First-principles data

According to r2SCAN+SOC, ZrCoGe (P4/nmm, tetragonal) has a magnetic anisotropy constant of 0.019 MJ/m³ and a magnetic anisotropy energy of 0.0057 meV per magnetic atom.
At the r2SCAN+SOC level, beta-TiFeH (Pmma) shows a magnetic anisotropy constant of 0.042 MJ/m³, a magnetic anisotropy energy of 0.0077 meV per magnetic atom, a magnetic anisotropy field of 0.27 T, a magnetic hardness parameter of 0.59 and a bound on the energy product of 30 kJ/m³.